Simulation summary

compound, case, functional, remark, result
amorphous Al2O3 film on amorphous InGaZnO4, Al atom (bonded to 5 O at 1.80 to 2.00 Å; bonded to the added O; 3.5 Å into the amorphous Al2O3 from the interface) at interstitial O (charge -2; 1.8 Å into the amorphous Al2O3 from the interface) in a stack, PBEsol ΔSCF on HSE06 geometries, atoms' shifts narrowly missed their lab check; one small model of the interface; includes a wider rearrangement of the stack; atoms move off their sites; the frozen core made Al's shifts 12% off in test molecules, "Al 2p core-electron binding energy shift (ΔCEBE), zeroed at the interior average of the amorphous Al2O3 film without the defect -0.60 eV; Al 2p core-level shift in the initial-state approximation, relative to the average for atoms inside the amorphous Al2O3 in the absence of the defect -0.58 eV; screening contribution to the Al 2p binding-energy shift with respect to the average inside the a-Al2O3 without the defect -0.02 eV"
ZnSe, "Al_Zn–H_i pair, charge 0, atom: Al with 1 H at 1.62 Å and 4 Se at 2.44 to 2.79 Å, part of the defect", PBEsol ΔSCF on r2SCAN geometries, "such values missed their lab check, which had only other elements", Al 2p binding energy minus that of aluminum substituting for zinc in charge state +1 -1.03 eV
amorphous Al2O3 on monolayer WSe2, Al atom (bonded to 4 O at 1.71 to 1.89 Å; 1.7 Å from the defect's centre; 2.0 Å into the amorphous Al2O3 from the interface) at an O dangling bond (backed by two Al) (charge -1; 1.3 Å into the amorphous Al2O3 from the interface) in a stack, PBEsol ΔSCF on HSE06+D3(BJ) geometries, atoms' shifts narrowly missed their lab check; one small model of the interface; the frozen core made Al's shifts 12% off in test molecules, Al 2p core-level shift (CLS) referenced to the same atom in the defect-free cell -1.12 eV; Al 2p initial-state shift referenced to the same atom without the defect -1.09 eV; core-hole screening contribution to the Al 2p shift with respect to the same atom in the absence of the defect -0.03 eV
non-crystalline HfO2 confined between the (001) faces of two Ti3AlC electrodes, Al atom (bonded to 1 O at 1.84 Å and 8 Ti at 2.67 to 3.21 Å; bonded to the added O; 4.1 Å into the electrode from the electrode's outer plane) at interstitial O (4.0 Å into the electrode from the electrode's outer plane) in a stack, PBEsol ΔSCF on r2SCAN geometries, atoms' shifts narrowly missed their lab check; one small model of the interface; the stack's own moments are left out; the frozen core made Al's shifts 12% off in test molecules, Al 2p core-level shift (CLS) referenced to the same atom in the defect-free cell 0.50 eV; Al 2p initial-state shift referenced to the same atom without the defect 0.39 eV; core-hole screening contribution to the Al 2p shift with respect to the same atom in the absence of the defect 0.11 eV
4H-SiC, "Al-for-Si substitution neighboring a vanadium-for-Si substitution, 4H polytype, charge 0, on the Si site with 4 C at 1.89 to 1.90 Å and the Si site with 4 C at 1.88 to 1.89 Å, atom: Al with 4 C at 1.96 to 2.03 Å, part of the defect", r2SCAN ΔSCF, "such values missed their lab check, which had only other elements", "Al 2p binding energy minus that of aluminum substituting for silicon in charge state -1 0.60 eV; Al 2p BE shift due to initial-state effects, relative to the Al-on-Si defect at q = -1 0.66 eV; core-hole screening contribution to the Al 2p binding-energy shift with respect to substitutional Al_Si with charge -1 -0.06 eV"
Al2O3 on a 4H-SiC(0001) substrate, "Al atom (bonded to 2 O at 1.77 to 1.79 Å, 1 C at 1.97 Å and 1 Al at 2.59 Å; 2.0 Å from the defect's centre; 1.1 Å into the amorphous Al2O3 from the interface at the C face (000-1) of 4H-SiC) at an O vacancy (charge -1; spin moment 1 μB; 1.8 Å into the amorphous Al2O3 from the interface at the C face (000-1) of 4H-SiC) in a stack", PBEsol ΔSCF on HSE06 geometries, atoms' shifts narrowly missed their lab check; one small model of the interface; the mean of any spin-split line; the frozen core made Al's shifts 12% off in test molecules, Al 2p core-level shift (CLS) referenced to the same atom in the defect-free cell -1.36 eV
amorphous HfO2 on amorphous Al2O3, Al atom (bonded to 5 O at 1.74 to 2.03 Å; 3.1 Å from the defect's centre; 0.9 Å into the amorphous Al2O3 from the interface) at an O vacancy with added H (charge +1; 0.5 Å into the amorphous HfO2 from the interface) in a stack, r2SCAN ΔSCF on HSE06 geometries, atoms' shifts narrowly missed their lab check; one small model of the interface; includes a wider rearrangement of the stack; atoms move off their sites; the frozen core made Al's shifts 12% off in test molecules, Al 2p core-level shift (CLS) referenced to the same atom in the defect-free cell 0.22 eV
amorphous Al2O3 between TiN(001) electrodes, Al atom (bonded to 1 N at 1.81 Å and 3 O at 1.81 to 1.84 Å; bonded to the added N; 3.6 Å into the amorphous Al2O3 from the electrode's outer plane) at N on O's site (2.1 Å into the amorphous Al2O3 from the electrode's outer plane) in a stack, LAK ΔSCF on r2SCAN geometries, "atoms' shifts narrowly missed their lab check; one small model of the interface; the stack has a lower, rebuilt form; the shift's zero is unsure by a few tenths of an eV; the frozen core made Al's shifts 12% off in test molecules", Al 2p core-level shift (CLS) referenced to the average binding energy 3 to 5.5 Å from the metal in amorphous Al2O3 with the defect absent -0.70 eV
quartz-type GeO2, "Al_Ge–F_O pair, charge 0, atom: Al with 3 O at 1.70 to 1.72 Å and 1 F at 1.87 Å, part of the defect", HSE06 ΔSCF on r2SCAN geometries, "such values missed their lab check, which had only other elements", Al 2p binding energy minus that of aluminum substituting for germanium in charge state -1 1.70 eV